| Compound | Space group | System | Method | Remark | Result |
|---|---|---|---|---|---|
| gas-phase reaction SnCl3(iPr-amd) → SnCl3 + iPr-amd | - | iPr-amd: N,N'-diisopropylacetamidinato | CCSD(T)//PBE0-D3(BJ) | not checked against measurements | BDE at 298 K 337.8 kJ mol⁻¹ |
| bare (110)-oriented molybdenum surface | - | Ti atom (bonded to 4 N, and to Mo of the surface) of intact adsorbed Ti(NMe2)4, adsorption density 0.89 nm⁻² | RPBE ΔSCF on r2SCAN+rVV10 geometries | not checked against measurements; less sure for a transition metal in a compound | core-level Ti 2p3/2 binding-energy shift (relative to Ti bonded to 4 N in gaseous Ti(NMe2)4, after adding the adsorbate-free surface's work function) -1.19 eV |
| freestanding (101)-oriented Hf0.5Zr0.5O2 thin film 8 cation layers thick, cut from the ferroelectric orthorhombic Pca2_1 phase | - | polar axis along c, alternating Hf and Zr planes, clean surfaces | r2SCAN+rVV10 | not checked against measurements | mean cation–anion bond length in cation layer 1 (numbered from the positively polarized face) 2.064 angstrom; mean cation–anion bond length in cation layer 2 (numbered from the positively polarized face) 2.128 angstrom; mean cation–anion bond length in cation layer 3 (numbered from the positively polarized face) 2.136 angstrom; mean cation–anion bond length in cation layer 4 (numbered from the positively polarized face) 2.126 angstrom; mean cation–anion bond length in cation layer 5 (numbered from the positively polarized face) 2.126 angstrom; mean cation–anion bond length in cation layer 6 (numbered from the positively polarized face) 2.133 angstrom |
| monoclinic (P21/c) ZrO2 where La and Ce occupy 12.5% and 6.25% of the cation sites and compensating vacancies occupy 3.12% of the O sites | - | zero external stress, random alloy modelled by one Zr26La4Ce2O62 SQS | r2SCAN+rVV10 | not checked against measurements | Hill average of the bulk modulus, KH 164 GPa; shear modulus (Voigt–Reuss–Hill average) 75 GPa |
| CF4 adsorbed at the fluorinated (10-10) face of wurtzite ZnO, 11.9 F per square nanometre | - | intact molecule, surface coverage 0.75 nm^-2 | ωB97M-V//r2SCAN+rVV10 | not checked against measurements; the surface is metastable, as it has a lower form | E_ads (negative for stable adsorption) -0.28 eV |
| tetragonal (P42/nmc) ZrO2 co-doped with La on 3.12% and Ga on 3.12% of the cation sites, with compensating vacancies on 1.56% of the O sites | - | zero external stress, random alloy modelled by one Zr30LaGaO63 SQS | r2SCAN+rVV10 | - | effective number of nearest neighbors of La 7.7; average bond distance of La to its bonded neighbors 2.445 angstrom; effective number of nearest neighbors of Zr 6.6; average bond distance of Zr to its bonded neighbors 2.152 angstrom; effective number of nearest neighbors of Ga 4.0; average bond distance of Ga to its bonded neighbors 1.881 angstrom |
| C-type Y2O3 | - | Cu substitutional on Y, ground-state configuration in each charge state | DD-r2SCAN | its two charges lie on unlike sites or axes; not checked against measurements | transition level ε(0/−1) measured from the VBM 2.17 eV; rate of change with pressure of ET − EV for the (0/-1) level 64 meV/GPa; pressure derivative of the (0/-1) level depth below the conduction-band minimum -35 meV/GPa |
| clean (100) surface of TiN | - | dicarbonyl(methylcyclopentadienyl)(nitrosyl)molybdenum adsorbed, 10 Pa gas pressure, 1.16 nm² cell | transition-state theory on optB88-vdW//r2SCAN+rVV10 | not checked against measurements | log₁₀ of the equilibrium fractional surface coverage of the undissociated molecule at 250 °C, reactions excluded 0.0 |
| an isolated pair of neutral N and Re atoms | - | lowest electronic state found, relative to the separate atoms | scalar-relativistic LDA | not checked against measurements | interatomic potential at 0.2 Å 8248.5 eV; interatomic potential at 0.25 Å 5043.3 eV; interatomic potential at 0.3 Å 3280.6 eV; interatomic potential at 0.35 Å 2197.5 eV; interatomic potential at 0.4 Å 1512.2 eV; interatomic potential at 0.45 Å 1071.0 eV |
| e + BiBr3 → Br + BiBr2+ + 2e (dissociative ionization, gas phase) | - | - | r2SCAN-D4//ωB97X-D3(BJ) | not checked against measurements | Eth (thermochemical, 0 K) 10.70 eV |
| the aqueous cleavage of the Zr-N bond of Zr(OH)3-NHZr(OH)3 (a cluster model of the oxidised surface of a nitride of Zr) by HF with H3O⁺ | - | 3 further explicit waters, etchant at 1 mol/L, its parts already together, a path on which the metal first binds the new group | ωB97M-V/SMD//B3LYP-D4 | this method missed its lab check; includes the metal's uptake of water; the metal may hold too few waters; forms with a further bridge, which can be much lower, were left out | reactant complex (RC) electronic energy relative to infinitely separated reactants -256.8 kJ mol⁻¹; electronic energy of the first saddle point (Zr–F bond formation) measured from the separated reactants -252.3 kJ mol⁻¹; reaction intermediate electronic energy (bond not yet cleaved, incoming non-water group coordinated to the metal, zero at infinitely separated reactants) -308.0 kJ mol⁻¹; E_elec(PC) rel. to isolated reactants -362.2 kJ mol⁻¹ |
| O vacancy with 2 added F atoms near the amorphous SiO2/amorphous InGaZnO4 interface | - | 3.1 Å into the a-InGaZnO4 from interface 2 | DFT (r2SCAN) | one site in one model; not checked against measurements | binding energy against dissociation into 2 free F atoms (positive = bound), with charge 0 conserved 9.76 eV; total energy gain from adding 2 free F atoms, with the Fermi level at the bottom of the conduction band of amorphous InGaZnO4 9.76 eV |
| gaseous La(OH) | - | name: hydroxolanthanum | binary-encounter-Bethe (BEB) theory on Hartree-Fock orbitals with an ωB97M-V threshold | not checked against measurements; its ionization threshold is unsure; Hartree-Fock's electronic state may differ from DFT's | total ionization cross section at an incident electron energy of 8 eV 3.45 Å²; total ionization cross section at an incident electron energy of 10 eV 5.24 Å²; total ionization cross section at an incident electron energy of 12 eV 6.42 Å²; total ionization cross section at an incident electron energy of 15 eV 7.60 Å²; total ionization cross section at an incident electron energy of 20 eV 8.84 Å²; total ionization cross section at an incident electron energy of 30 eV 9.70 Å² |
| gas-phase dissociative electron attachment e⁻ + SnH3(OMe) → SnH3⁻ + OCH3 | - | - | PBE0-D3(BJ)//ωB97X-D3(BJ) | not checked against measurements | Eth (thermochemical, 0 K) 1.23 eV |
| CH3C(C)(CH3)NH2 adsorbed on Ru(0001) | - | - | rev-vdW-DF2 | this method missed its lab check | E_f [CH4(g)/NH3(g)/H2(g) reference] 1.82 eV |
| amorphous InZnO_x (In/Zn = 1/3) | - | Zn atom (bonded to 4 O at 1.87 to 2.07 Å), melt-quench model no. 4, without defects | LAK on r2SCAN geometries | such values missed their lab check; a learned potential made the glass | ⁶⁷Zn C_Q -22.4 MHz |
| PH3 adsorbate on PtSi(011) with Si termination, indexed with axes b < a < c | - | - | RPBE//rev-vdW-DF2 | the same calculation in rev-vdW-DF2 missed its lab check on binding energies | adsorption Gibbs free energy ΔG_ads(T, p) at T = 200 °C and p = 10 Pa, harmonic approximation 0.84 eV; adsorption Gibbs free energy ΔG_ads(T, p) at T = 300 °C and p = 10 Pa, harmonic approximation 1.06 eV; adsorption Gibbs free energy ΔG_ads(T, p) at T = 400 °C and p = 10 Pa, harmonic approximation 1.28 eV |
| COOH* → CO2* + H* step on ruthenium/silicon-terminated CsCl-type RuSi(110) | - | - | harmonic transition-state theory on RPBE//rev-vdW-DF2 | - | log10 k_fwd (s⁻¹) at 200 °C 2.5; log10 k_fwd (s⁻¹) at 300 °C 4.3; log10 k_fwd (s⁻¹) at 400 °C 5.6; log10 of the reverse rate constant in s⁻¹ at 300 °C, per site at unit coverages -2.1 |
| gas-phase dissociation HfCpH3⁺ (rearranged) → HfH3 + Cp⁺ | - | - | ωB97M-V//ωB97X-D3(BJ) | not checked against measurements | D(0 K) 5.33 eV |
| amorphous InZnO_x (In/Zn = 5/1) | - | O atom (neighbours In at 2.04 Å (which has 5 O), In at 2.05 Å (5 O), In at 2.09 Å (4 O); 2.63 Å from the defect) at interstitial H (charge -1; as H on metal; nearest metals In at 1.9 Å, In at 2.3 Å, Zn at 2.6 Å, Zn at 2.9 Å and In at 3.2 Å) | HSE06 on r2SCAN geometries | such values missed their lab check; a learned potential made the glass; usually not the lowest form at this charge | ¹⁷O quadrupole coupling C_Q (eQV_zz/h) 5.39 MHz; asymmetry parameter η of the electric field gradient tensor 0.16 |
| diamond cubic Si | Fd-3m | interstitial Mn | DD-RSH-CAM | a lower state may be missing; this method missed its lab check | upper limit of the stable charge-state range 2 e; lowest stable charge state 0.00 e |
| gaseous GeCl2(NMe2)2 | - | name: dichlorobis(dimethylamino)germane | ωB97M-V without VV10//ωB97X-D3(BJ) | not checked against measurements | α_iso (static, electronic) 18.5 Å³ |
| beta-Si3N4 | P63/m | As on N's site, on the N site with 3 Si neighbours at a mean 1.73 Å, net spin 1 μB at charge +1 and 0 μB at charge 0, in a metastable form at charge 0 | DFT (r2SCAN) | one charge is never the lowest (negative U) | mass-weighted structural difference ΔQ = (Σ mi ΔR_i²)^½ between charge states +1 and 0 1.04 amu^½ Å; maximum displacement of any atom between the q = +1 and q = 0 geometries 0.14 angstrom |
| Cu (100), bare | - | reaction HfCl4 → HfCl3* + Cl* at a full inhibitor layer of aniline (bound by aniline → C6H6N* + ½ H2; 3.9 per nm²), 10 Pa gas pressure, 1.01 nm² cell | transition-state theory on rev-vdW-DF2//r2SCAN+rVV10 | not checked against measurements; the inhibitors move aside, over an unknown barrier; the product can fall back, so it assumes a further step that takes 1 s; the top may be a constrained point on the way into the layer; with estimated vibrations | log10(r_net / s⁻¹) per site at 150 °C, competing reactions neglected -8.5; log10(r_net / s⁻¹) per site at 250 °C, competing reactions neglected -9.2; log10(r_net / s⁻¹) per site at 350 °C, competing reactions neglected -9.6 |